transition-state theory on optB88-vdW//r²SCAN+rVV10 predicts that the reaction [C4H10O3Si]H* + HfCl4 → [C4H10O3Si]HfCl3* + HCl at a full inhibitor layer of butyltrihydroxysilane (bound by Si(nBu)(OH)3 + OH* → SiC4H11O3* + H2O; 4.2 per nm²), less one molecule per cell, on amorphous HfO2 with 6.7 OH per nm² (1.19 nm² cell, gas at 10 Pa) (remark: not checked against measurements; an unconfirmed saddle; one patch of a glass that a learned potential made; the reference layer relaxed to a lower form; with estimated vibrations) has a log10 of the net rate per site in s⁻¹, ignoring competing reactions (150 °C) of -1.0, a log10 of the net rate per site in s⁻¹, ignoring competing reactions (250 °C) of 1.7 and a log10 of the net rate per site in s⁻¹, ignoring competing reactions (350 °C) of 3.2.
transition-state theory on r²SCAN+rVV10 predicts that the reaction F* + Hf(NMe2)4 → NMe2* + HfF(NMe2)3 (Hf(NMe2)4 = tetrakis(dimethylamido)hafnium) on TiN(111), with a full layer of F in the places of the next N (0.93 nm² cell, gas at 10 Pa) (remark: this method missed its lab check on sticking probabilities; crowded by its periodic images; the product isn't quite the equation's; the saddle may be that of another motion) has a log10 of the net rate per site in s⁻¹, ignoring competing reactions (150 °C) of -16.3, a log10 of the net rate per site in s⁻¹, ignoring competing reactions (250 °C) of -14.2, a log10 of the net rate per site in s⁻¹, ignoring competing reactions (350 °C) of -12.8 and a log10 of the net rate per site in s⁻¹, ignoring competing reactions (450 °C) of -11.7.